We ran r2SCAN+rVV10 on the (100) face of Th₂COTe in Cccm, #66 (alternative termination) (remark: may be polar) and found that its surface energy per unit area is 1.6 J m⁻².
We ran r²SCAN on SrCoMoN3 in P21 and found that its calculated density is 5.61 g/cm3, its formation energy with respect to competing phases is 103 meV per atom, its cohesion energy is 4.99 eV/atom and its density of states at the Fermi level is 0.16 per eV per atom.
We ran r²SCAN on AgCuFe₂Se₄ in I4̄, #82 and found that its calculated density is 5.53 g/cm3, its formation energy with respect to competing phases is 26 meV per atom and its cohesion energy is 3.61 eV/atom.
We ran r²SCAN on Sc₂ZrTaN₅ in Pbam, #55 and found that its calculated density is 6.89 g/cm3, its formation energy with respect to competing phases is 48 meV per atom and its cohesion energy is 6.84 eV/atom.
We ran HSE on NbO-type ReN and found that its calculated energy gap is 0.0 eV.
We ran r²SCAN on Fe₅N in P6̄m2, #187 and found that its heat of formation is 0.1 eV/atom.
When the (13-2) surface of MnAl2 in C2/c is calculated with r²SCAN, the work function Φ is 4.3 eV.
When Ba₄GeC₃ in C2/m, #12 is calculated with r²SCAN, the heat of formation is -0.3 eV/atom.